{"compound": "MFM capacitor at V = 0 (film: Pca21 ZrO₂ (001), both electrodes: TiN (111) with Ti termination)", "system": "8 cation planes thick, rock-salt TiN strained to fit the film, abrupt single-domain model, polarization counted from cubic fluorite, with 1 O added for each outermost cation at its top interface, polarized away from the top interface", "method": "LDA on r²SCAN+rVV10 geometries", "remark": "the same calculation in HSE06 missed its lab check", "electron barrier Φe at the interface with negative bound polarization charge [eV]": 1.12, "Schottky barrier for electrons ΦBn (P toward the contact) [eV]": 0.49, "Schottky barrier for holes ΦBp (P away from the contact) [eV]": 2.71, "hole injection barrier at the electrode to which the polarization points [eV]": 3.34}
{"compound": "a shorted capacitor of polar (Pca21) Hf0.5Zr0.5O2 (001) between W(110) electrodes", "system": "8 cation planes thick, ordered alloy, bcc W strained to fit the film, abrupt single-domain model, polarization counted from cubic fluorite, with V in place of all the outermost cations and 1/2 O added for each outermost cation at its top interface, polarized toward the top interface", "method": "RPBE on r²SCAN+rVV10 geometries", "remark": "the same calculation in HSE06 missed its lab check; sensitive to spin", "electron barrier Φe at the interface with negative bound polarization charge [eV]": 1.42, "Schottky barrier for electrons ΦBn (P toward the contact) [eV]": 2.28, "Schottky barrier for holes ΦBp (P away from the contact) [eV]": 2.76, "hole injection barrier at the electrode to which the polarization points [eV]": 1.89}